{"formula": "ZnWN2", "sg": "P63mc", "case": "valence-band holes", "xc": "r²SCAN with spin–orbit coupling", "remark": "The undoped crystal's own electrons and holes change the coefficient by 10 μV/K or more up to 10¹⁹ per cm³ at 300 K, up to 10²⁰ at 600 K and up to 10²⁰ at 900 K, and the second set's often at heavier doping and lower temperature too. Those values, of which some even have their sign reversed, hang on the overlap, and on giving electrons and holes the same relaxation time. r2SCAN can close a real gap. HSE06 gives these bands a gap of 0.35 eV", "absolute Seebeck coefficient S(T = 600 K) at doping level N = 1e+18 cm⁻³ [μV K⁻¹]": -79, "absolute Seebeck coefficient S(T = 600 K) at doping level N = 1e+19 cm⁻³ [μV K⁻¹]": -67, "absolute Seebeck coefficient S(T = 600 K) at doping level N = 1e+20 cm⁻³ [μV K⁻¹]": 46}